1. TaNb2Ni2Al7 (space group Cm), +3% uniaxial strain along [010]: HSE06 theoretical band gap Eg 0.0 eV
2. PdS5 (space group C2/m): PBEsol theoretical band gap Eg 0.3 eV
3. CO₂ (space group Pbcn): RS-DDH theoretical band gap Eg 11.7 eV
4. BaCaSn₂O₆ (space group R32): HSE06 theoretical band gap Eg 3.3 eV
5. SrSbS4 (space group P-1), +3% biaxial strain in the (001) plane, other dimensions held: r²SCANh theoretical band gap Eg 1.9 eV
6. C₂₀H₁₀N₂ (space group P1̄), P = 1.5 GPa: HSE06+D3(BJ) (remark: doubtful: the cell isn't fully relaxed) theoretical band gap Eg 1.4 eV
7. HfSn₄S₈Se₂ (space group C2/m), (001) biaxial strain, ε = +1.5%: HSE06+D3(BJ) theoretical band gap Eg 1.4 eV
8. Li₂InAlS₂TeSe (space group P1): PBEsol theoretical band gap Eg 2.0 eV
9. Li₄IrAuIn₂ (space group P6̄m2): r2SCAN theoretical band gap Eg 0.0 eV
10. Zn₂SnSe₄ (space group I4̄2m): HSE06 theoretical band gap Eg 1.8 eV
11. BaSr₃O₃ (space group Imm2): r2SCAN theoretical band gap Eg 0.5 eV
12. SrCuMnGe₂ (space group F222), ordered F222 structure: HSE06 (remark: not the ground state) theoretical band gap Eg 0.0 eV
13. Cu2MnZrS4 (space group Fmm2): PBEsol+U theoretical band gap Eg 1.7 eV
14. C₆H₁₈AlCl₃N₂ (space group Pnma), uniaxially strained by +1% along [100]: HSE06+D3 theoretical band gap Eg 7.4 eV
15. MgCdRh₈Zn₄Si₂ (space group I4/mmm), shear strain of +3% between the [001] and [100] directions: HSE06 theoretical band gap Eg 0.0 eV
16. Fe3Pd5 (space group Cmmm), no spin: LDA theoretical band gap Eg 0.0 eV